Calculated properties

orthorhombic Ni<sub>5</sub>Si in Cmmm, No. 65 by r²SCAN (remark: doubtful) => bulk modulus 229 GPa